Calculated properties

compound & system & method & mixing energy relative to isostructural W$_2$MoS$_3$Se$_3$ and W$_2$MoTe$_3$Se$_3$ sheets [meV per atom] \\
\hline
W2MoTeS2Se3 & sheet & DFT (PBE) & 1.416 \\